Computed values

Formula	Case	Functional	Remark	Result
lone lead atom on a free-standing one-layer 1H-WS₂ membrane with a small pore of two neighbouring missing S columns	adatom at its binding site	r2SCAN+rVV10	this method missed its lab check	d_⊥ from the sheet mid-plane 2.50 angstrom
the gas-phase dissociation AsH(NMe2) → AsH + NMe2	-	CCSD(T)//ωB97X-D3(BJ)	not checked against measurements	bond cleavage energy at 0 K 2.33 eV
otherwise H-terminated Si(001)-(2×1) with nonrebonded SB steps	reaction Br* + H* → HBr(g) (recombinative desorption) at two neighbouring atoms of a step's edge (Ge-Br and Ge-H), surface cell area 4.73 nm²	RPBE//r2SCAN+rVV10	not checked against measurements; a state with two lone dangling bonds may have a lower, spin-polarized form	reaction energy with products still adsorbed 1.88 eV
gas-phase reaction Al(N(CH3)2)2(CH3) → Al(N(CH3)2)(CH3N)(CH3) + CH3	-	ωB97M(2)//PBE0-D3(BJ)	not checked against measurements	heat of reaction, ΔH, at 298 K 367.8 kJ/mol
one excess Rh atom in hydrogenated a-SiCN at 39 at.% H	E_F − E_VBM = E_g/2	DFT (r2SCAN)	not checked against measurements; the glass is a bond-switching model; no lower charge was tried	most stable charge state -1 e
gaseous Zr(NMe2)3(acac)	acac: acetylacetonato	PBE0-D3(BJ)	-	central-atom-to-ligand Zr-N distance 2.058 angstrom; shortest Zr–O bond distance between the central atom and a ligand 2.173 angstrom; upper end of the range of central Zr to ligand O distances 2.186 angstrom; intrinsic atomic orbital charge on the central Zr 1.48 e; QTAIM atomic charge q(Zr) at the central atom 2.50 e
baddeleyite (zirconium(IV) oxide)	native O interstitial next to a native O interstitial (Oᵢ–Oᵢ), charge -2, atom: Zr with 9 O at 2.08 to 2.74 Å, 2.1 Å from the defect	HSE06 ΔSCF on r2SCAN geometries	such values missed their lab check, which had only other elements	Zr 3d core-electron binding energy shift (ΔCEBE) relative to the pristine lattice -0.60 eV
the aqueous equilibrium [RhCl4(H2O)2]⁻ + Cl⁻ ⇌ [RhCl5(H2O)]²⁻ + H2O	-	ωB97M-V/SMD//B3LYP-D4 with 12 explicit outer waters	this method missed its lab check; the method's mean absolute error on like measurements is 1.8 log units	log K for binding at 25 °C -1.9; Δ_rG° at 25 °C 10.7 kJ/mol